DFT results

We ran GGA-PBEsol on Ti₇C₃N₄ [R3m] and found that its density of states within about 0.4 eV of the Fermi level is 0.313 states/eV per atom.

When W₃NbS₆Se₂ [P3m1] is calculated with r²SCAN (remark: doubtful), the density of states within about 0.4 eV of the Fermi level is 0.190 states/eV per atom.

When W₂Mo₅N₇ [P6̄m2] is calculated with GGA-PBEsol, the density of states within about 0.4 eV of the Fermi level is 0.541 states/eV per atom.

We ran optB88-vdW on VReS₄ [P3̄m1] (biaxial ε_∥ = +1%, (0001) plane) and found that its density of states within about 0.4 eV of the Fermi level is 0.683 states/eV per atom, its spin polarisation near the Fermi level is -7.93 % and its largest spin moment on one atom is 0.651 μB.

We ran optB86b-vdW on Ta₃V₇Ge₆ [P6̄2m] (biaxial ε_∥ = +3%, (101̄0) plane) and found that its density of states within about 0.4 eV of the Fermi level is 0.760 states/eV per atom.

When WTiS₄ [Imma] (at 20 GPa) is calculated with r2SCAN+SOC (remark: doubtful: the average over energy may be far from the value at the Fermi level itself, and can even change the other way), the density of states within about 0.4 eV of the Fermi level is 0.410 states/eV per atom.

When TaFe6Si6 [Cmmm] is calculated with GGA-PBE (remark: doubtful), the density of states within about 0.4 eV of the Fermi level is 0.833 states/eV per atom and the largest spin moment on one atom is 1.337 μB.

We ran GGA-PBEsol on Ti₈CN₃ [P2/m] (at 6 GPa) and found that its density of states within about 0.4 eV of the Fermi level is 0.524 states/eV per atom.

When ZrV₃O₈ [C2/m] is calculated with GGA-PBEsol, the density of states within about 0.4 eV of the Fermi level is 0.532 states/eV per atom, the spin polarisation near the Fermi level is 88.64 % and the largest spin moment on one atom is 1.044 μB.

When HfZr₃Ti₂N₆ [Amm2] (biaxial ε_∥ = -1.5%, (001) plane) is calculated with GGA-PBE, the density of states within about 0.4 eV of the Fermi level is 0.361 states/eV per atom, the energy relative to the unstrained cell is 10.38 meV/atom and the mean in-plane stress, positive in tension is -9.794 GPa.

When Ca₃LaTaAl₃O₁₂ [Amm2] (lattice parameters set to Sr₃LaTaAl₃O₁₂ values) is calculated with vdW-DF-C09, the density of states within about 0.4 eV of the Fermi level is 0.244 states/eV per atom.

When ScBa₂Ag₃O₇ [Pmmm] (at 8 GPa) is calculated with r²SCAN, the density of states within about 0.4 eV of the Fermi level is 0.139 states/eV per atom.

We ran LDA on Nb₂CN [I4/mmm] and found that its density of states within about 0.4 eV of the Fermi level is 0.450 states/eV per atom.

We ran r2SCAN+rVV10 on TaWMo₂Se₈ [Cm] (+0.75% uniaxial strain parallel to [001]) (remark: doubtful) and found that its density of states within about 0.4 eV of the Fermi level is 0.254 states/eV per atom.

We ran r²SCAN on MnFe2CoB2 [Cmm2] and found that its density of states within about 0.4 eV of the Fermi level is 0.546 states/eV per atom, its spin polarisation near the Fermi level is -27.13 % and its largest spin moment on one atom is 2.838 μB.

We ran LDA on AuFeOSe [Cmme] and found that its density of states within about 0.4 eV of the Fermi level is 0.706 states/eV per atom and its largest spin moment on one atom is 3.330 μB.